Calculated properties

WC gives a neutral missing S atom (4-fold site) in Sc₃S₄ (scandium sulfide) (space group I4/mmm, No. 139) (35-atom cell) a mean density of states in a window of roughly ±0.4 eV centred on EF of 0.411 states/eV per atom. r2SCAN predicts that the (11-20) surface of SrMg2As2 (space group P-3m1) (17.6 Å film) has a conduction band minimum below the vacuum level of 2.62 eV.